Calculated properties

DFT-PBEsol gives BiISr2 in #123 an E_form of -1.28 eV per atom.

DFT-HSE06 gives Al3AsSb2 in Cm (remark: doubtful: it includes the strain energy of another functional's geometry) an E_form of -0.05 eV per atom.

PET-OMAD-S (machine-learned potential) predicts that As4Ga5Sb in #166 has an E_form of -0.04 eV per atom.

DFT-r2SCAN gives Li2Al2SeS3 in Amm2 (P1 order with 50% unlike pairs) an E_form of -1.30 eV per atom.

PET-MAD-S 1.6 (machine-learned potential) gives AlAsGa2P2 in #25 an E_form of -0.56 eV per atom.

SevenNet-0 (machine-learned potential) predicts that trinickel aluminide in #139 has an E_form of -0.42 eV per atom. In the lab, Ni3Al (Cu3Au type, Pm-3m) shows a formation enthalpy of -37.6 kcal/mol.

DFT-r2SCAN gives As4HgMgSr2 in #119 an E_form of -0.79 eV per atom.

DFT-r2SCAN gives uranium monobismuthide in #221 an E_form of -0.28 eV per atom. As measured, UBi (Fm-3m) has a formation enthalpy of -0.381 eV/atom (298 K).

DFT-r2SCAN gives KCdCO3H in P-6m2 an E_form of -1.33 eV per atom.

mBEEF predicts that FeRhZr2 in #65 (remark: doubtful: it includes the strain energy of another functional's geometry) has an E_form of -0.58 eV per atom.

SG4 predicts that RbTlCu4Cl4I2 in Pm has an E_form of -0.70 eV per atom.

BLYP predicts that Hg2Pb2Te5Zn in #119 (remark: doubtful: it includes the strain energy of another functional's geometry) has an E_form of -0.19 eV per atom.